Computed values

formula	space group	case	theory	ionization potential [eV]
Sc2Te3	Immm	(010) surface, 11.5 Å film	DFT-PBEsol	5.09
BaSrCdPBi	Cmc21	(100) surface, 9.2 Å film	DFT-HSE06	3.61
SrBiSe2F	P4/nmm	sheet, 1 layer	HISS	5.59
wurtzite-derived Mg2SbN3(110) surface	Cmc21	10.2 Å thick layer	HISS+SOC	6.60